Q: What does r2SCAN+D4 give for Ge1 S1 Se1 (space group P21/c)?
A: The average volume per atom is 26.1 Å3/atom.

Task: estimate the r2SCAN result for Na2Ir2O7 (space group I41md).
Answer: average volume per atom 11.8 Å3/atom

Task: estimate the HSE06 result for TlAgW2O8 (space group P2/c).
Answer: average volume per atom 13.2 Å3/atom

Task: estimate the r2SCAN result for sodium titanium molybdenum oxide (Na2TiMoO6) (space group C2).
Answer: average volume per atom 12.6 Å3/atom